Simulation summary

W (Pm-3n), +0.5% uniaxial strain along [110] | HSE | computed E<sub>g</sub> 0.00 eV; vs experimental value: unstrained W (β, Pm-3n): band gap 0 eV (a metal, no gap)
PtV (P4/mmm), +2% biaxial strain in the (001) plane | HSE (remark: without LO-TO splitting) | top zone-centre optical mode 235 cm⁻¹
wurtzite gallium nitride (P6<sub>3</sub>mc), +1.2% uniaxial strain along [11-20] | DD-r²SCANH | computed minimum direct energy gap 3.460 eV; vs experimental value: unstrained GaN (P63mc): band gap 3.42 eV (direct)
cadmium telluride (Pnma) | HSEsol | computed E<sub>g</sub> 1.09 eV; vs experimental value: CdTe (cubic, F-43m): band gap 1.44 eV (direct)
CuNb<sub>3</sub> (Cmmm), on the lattice of Nb3Pd | GGA-PBEsol | room-temperature resistivity 22.5 μΩ-cm
Sn<sub>2</sub>AgCuSc<sub>2</sub>S<sub>6</sub> (Cm) | GGA-PBEsol (remark: doubtful) | total (electronic + ionic) dielectric constant 40.3
Zn<sub>2</sub>MgBaGe<sub>2</sub> (C2/m) | r²SCAN | DOS within ~0.4 eV of E<sub>F</sub> 0.175 states/eV per atom | ω<sub>max</sub>(Γ) of the simulation cell 232.8 cm⁻¹
InFe<sub>2</sub>B<sub>2</sub> (Cmmm), on the lattice of Fe2AlB2 | GGA-PBEsol (remark: without LO-TO splitting) | top zone-centre optical mode 986 cm⁻¹
eta-Sn<sub>4</sub>Au (Ccce) | MACE-MPA-0 (machine-learned potential) | lowest ω<sub>opt</sub>(Γ) (< 0 if imaginary) 15.51 cm⁻¹
Ta<sub>2</sub>Nb<sub>2</sub>AsBi<sub>3</sub> (Pmm2) | r²SCAN | lowest ω<sub>opt</sub>(Γ) (< 0 if imaginary) 40.80 cm⁻¹
CaFI (P4/nmm) | PET-MAD-S 1.6 (machine-learned potential) | cell volume per atom 24.8 Å^3/atom
Ni<sub>6</sub>VTa (Cmmm) | r²SCAN | DOS within ~0.4 eV of E<sub>F</sub> 0.620 states/eV per atom | ω<sub>max</sub>(Γ) of the simulation cell 284.2 cm⁻¹ | formation energy referenced to the I4/mmm phases of TaNi<sub>3</sub> and VNi<sub>3</sub> 12.82 meV atom⁻¹